## Mo$_{4}$S$_{2}$SeTe$_{5}$ (#156), V$_{Mo}^{×}$ (site 1 of 4), 36-atom simulation cell
vdW-DF2 results
calculated occupied-unoccupied gap: 0.000 eV